First-principles data

We ran PBEsol on neutral interstitial H (H(i)) in orthorhombic Pb3Sn2S5 (space group Immm) (relative to the pure elements, supercell of 30 atoms) and found that its formation energy is 1.25 eV.

When a neutral Te vacancy (V(Te)) (site 6 of 8) in monoclinic Sn2BiSb3Te8 (space group Cm) (relative to the pure elements, supercell of 42 atoms) is calculated with SevenNet-0 (machine-learned potential) (remark: doubtful: it includes the strain energy of another functional's geometry), the formation energy is 1.10 eV.

We ran LDA on a neutral Ge vacancy (V(Ge)) (next to 1 Ge and 3 Sn) in monoclinic SnGe (space group Cm) (supercell of 36 atoms, under tin-rich conditions) (remark: doubtful: it includes the strain energy of another functional's geometry) and found that its formation energy is 1.80 eV.

When a neutral P-on-Cu antisite (P(Cu)) in hexagonal Sr2CoCuP2 (space group P-6m2) (relative to the pure elements, supercell of 24 atoms) is calculated with PET-OMat-S (machine-learned potential), the formation energy is 0.49 eV.

We ran r2SCAN on a neutral Pd-on-Hf antisite (Pd(Hf)) in tetragonal HfFePdAl (space group I-4m2) (relative to the pure elements, supercell of 32 atoms) and found that its formation energy is 0.78 eV.

When a neutral Ga vacancy in Zr4GaN3 (space group P63/mmc) (48-atom cell, from the pure elements) is calculated with r²SCAN+rVV10 (remark: doubtful: it includes the strain energy of another functional's geometry), the formation energy is 3.21 eV.

When the neutral O self-interstitial (O(i)) in monoclinic La3InO3 (space group C2/m) (relative to the pure elements, supercell of 28 atoms) is calculated with PBEsol (remark: doubtful: it relaxed to a cell whose proportions differ from the given one's by over 8%), the formation energy is -4.23 eV.

When a neutral Zn vacancy (site 5 of 5) in Hg2Zn5S6Te (space group R3m) (42-atom cell, from the pure elements) is calculated with r²SCAN+D3(BJ) (remark: doubtful: it includes the strain energy of another functional's geometry), the formation energy is 2.03 eV.

We ran PET-OMat-S (machine-learned potential) on a neutral W vacancy (V(W)) (site 1 of 3) in orthorhombic W7Mo5 (space group Cmmm) (supercell of 24 atoms, under molybdenum-rich conditions) and found that its formation energy is 3.36 eV.

We ran r²SCAN+D3(BJ) on a neutral Zr vacancy (V(Zr)) in tetragonal ZrPd6Zn (space group P4/mmm) (relative to the pure elements, supercell of 32 atoms) and found that its formation energy is 5.39 eV.

When a neutral Ca-on-Sc antisite (Ca(Sc)) (site 1 of 2) in rhombohedral CaSc2MoO6 (space group R3) (relative to the pure elements, supercell of 40 atoms) is calculated with PBEsol, the formation energy is 0.88 eV.

We ran MACE-MPA-0 (machine-learned potential) on a neutral W-on-Mo antisite (W(Mo)) in rhombohedral Ta3W2Mo3 (space group R-3m) (relative to the pure elements, supercell of 32 atoms) and found that its formation energy is 0.11 eV.